CuAuSn [I4/mmm] | PBEsol | lattice parameter along the a axis 4.079 angstrom | unit-cell edge length c 12.79 angstrom
hexagonal Li3Mn2La [P6/mmm] | PBEsol | lattice parameter along the a axis 5.179 angstrom | unit-cell edge length c 4.867 angstrom
orthorhombic LaLuTe6 [Amm2] | PBE+D3(BJ) | lattice parameter along the a axis 4.308 angstrom | lattice parameter b 4.305 angstrom | unit-cell edge length c 25.52 angstrom | mass density 7.576 g/cm3 | mean nearest-neighbour distance 3.102 angstrom | mean layer spacing 12.76 angstrom
orthorhombic ordered Ge0.5Si0.5O2 [Cmmm], Ga-on-Si substitution (Ga_{Si}), 1 in every 8 substituted | r2SCAN | lattice parameter along the a axis 6.093 angstrom | lattice parameter b 6.124 angstrom | unit-cell edge length c 2.790 angstrom | mean dopant–neighbour distance over the 6 closest atoms 1.930 angstrom | change in average atomic volume 1.716 %
monoclinic ordered W0.5Mo0.5O3 [Pm] | rVV10 | lattice parameter along the a axis 3.876 angstrom | lattice parameter b 3.746 angstrom | unit-cell edge length c 7.290 angstrom
orthorhombic ordered Si0.5Ge0.5 [Imm2], in-plane biaxial strain of -1%, (001)-oriented, i.e. {100} in the tetragonal setting | PBEsol | lattice parameter along the a axis 3.877 angstrom | lattice parameter b 6.706 angstrom | unit-cell edge length c 6.871 angstrom
TiMoS4 [P-6m2], I substituting for S (next to 3 Mo), 1 in 16 | PBE+D3(BJ) | lattice parameter along the a axis 3.233 angstrom | unit-cell edge length c 11.98 angstrom | mean dopant–neighbour distance over the 3 closest atoms 2.738 angstrom | change in average atomic volume 2.039 %
monoclinic Ta2YLaO8 [P2] | PBEsol | lattice parameter along the a axis 5.198 angstrom | lattice parameter b 5.555 angstrom | unit-cell edge length c 5.379 angstrom | mass density 7.730 g/cm3 | mean nearest-neighbour distance 1.992 angstrom | angle between the a and c axes of the conventional cell 96.95 deg
tantalum(IV) carbide (TaC), (110)-oriented film, ~9 Å thick | PBEsol | lattice parameter along the a axis 3.142 angstrom | lattice parameter b 4.443 angstrom | mean nearest-neighbour distance 2.159 angstrom | thickness between the outermost atoms 7.887 angstrom
A15 Cr3Ge, vanadium-on-Cr substitution, with 16.7% vanadium | PBEsol | lattice parameter along the a axis 4.553 angstrom | mean dopant–neighbour distance over the 14 closest atoms 2.649 angstrom | change in average atomic volume 1.646 %
ZrWS3Se [P3m1] | rev-vdW-DF2 | lattice parameter along the a axis 3.374 angstrom | unit-cell edge length c 12.51 angstrom
trigonal In3P2As [P3m1], Ge-on-P substitution (Ge_{P}) (site 1 of 2), with 12.5% germanium | PBEsol | lattice parameter along the a axis 4.208 angstrom | unit-cell edge length c 10.38 angstrom | mean dopant–neighbour distance over the 4 closest atoms 2.594 angstrom | change in average atomic volume 0.925 %
rhombohedral NbTa3C3 [R3m], N-on-C substitution (N_{C}) (site 2 of 3), 1 in every 12 substituted | PBEsol | lattice parameter along the a axis 3.108 angstrom | unit-cell edge length c 30.40 angstrom | mean dopant–neighbour distance over the 6 closest atoms 2.193 angstrom | change in average atomic volume -0.364 %
SnSi5 [I-4m2], Bi substituting for Sn, 1 in 5 | PBEsol | lattice parameter along the a axis 3.961 angstrom | unit-cell edge length c 17.02 angstrom | mean dopant–neighbour distance over the 4 closest atoms 2.653 angstrom | change in average atomic volume 0.399 %
hexagonal Nb2TaN3 [P-6m2], at a (0001) biaxial strain of +1.5% | PBEsol | lattice parameter along the a axis 2.975 angstrom | unit-cell edge length c 8.542 angstrom
orthorhombic barium digermanide (BaGe2) [Fddd] | PBEsol | lattice parameter along the a axis 6.689 angstrom | lattice parameter b 6.689 angstrom | unit-cell edge length c 14.65 angstrom | mass density 5.728 g/cm3 | mean nearest-neighbour distance 2.766 angstrom | average distance from Ge to its 3 nearest neighbors 2.588 angstrom; vs experimental value: BaGe2 (orthorhombic BaSi2 type, Pnma): density = 5.14 g/cm³